DFT results

rock-salt PbTe (space group Fm-3m, cubic) by PBEsol0 -> computed smallest direct gap 1.362 eV; vs observed: smallest direct gap 0.32 eV (rocksalt, 300 K, direct)
TiOF2 (space group P4/mmm, tetragonal), P = 1.5 GPa by DFT (PBEsol) -> computed smallest direct gap 2.041 eV